Task: estimate the PBEsol on r2SCAN geometries result for Pd on Ta's site in amorphous Ta2N (mean over sites) (remark: not checked against measurements; a learned potential made the glass; only 2 sites gave a value; sites were chosen for an easy hop of the host's atom).
Answer: barrier to hop into a neighbouring Ta vacancy 0.25 eV

Task: estimate the RPBE on r2SCAN geometries result for Mo on Ta's site in amorphous Ta4N5 (mean over sites) (remark: not checked against measurements; a learned potential made the glass; the electronic state varies in some hops; sites were chosen for an easy hop of the host's atom).
Answer: barrier to hop into a neighbouring Ta vacancy 1.05 eV and activation energy of the vacancy hop relative to Ta's own (barrier difference less binding) 0.39 eV

Q: What does DFT-r2SCAN give for Bi on Ta's site in amorphous TaN (mean over sites) (remark: not checked against measurements; a learned potential made the glass; some hops end in hardly any well; only 1 site gave a value; sites were chosen for an easy hop of the host's atom)?
A: The barrier to hop into a neighbouring Ta vacancy is 0.42 eV.

Task: estimate the DFT-r2SCAN result for substitutional Zn on the Ta site in amorphous TaC (average over sites) (remark: not checked against measurements; a learned potential made the glass; only 1 site gave a value; sites were chosen for an easy hop of the host's atom).
Answer: barrier to hop into a neighbouring Ta vacancy 1.08 eV

Q: What does PBEsol on r2SCAN geometries give for Cu on Ta's site in amorphous Ta4N5 (mean over sites) (remark: not checked against measurements; a learned potential made the glass; only 1 site gave a value; sites were chosen for an easy hop of the host's atom)?
A: The barrier to hop into a neighbouring Ta vacancy is 0.39 eV.

Q: What does DFT-r2SCAN give for substitutional Al on the Ta site in amorphous Ta50N32O18 (average over sites) (remark: not checked against measurements; a learned potential made the glass; other atoms move most in some hops; some hops don't start from their lowest state; sites were chosen for an easy hop of the host's atom)?
A: The barrier to hop into a neighbouring Ta vacancy is 0.81 eV and the activation energy of the vacancy hop relative to Ta's own (barrier difference less binding) is -1.09 eV.

Q: What does RPBE on r2SCAN geometries give for substitutional In on the Ta site in amorphous TaN (average over sites) (remark: not checked against measurements; a learned potential made the glass; other atoms move most in some hops; only 1 site gave a value; sites were chosen for an easy hop of the host's atom)?
A: The barrier to hop into a neighbouring Ta vacancy is 0.91 eV.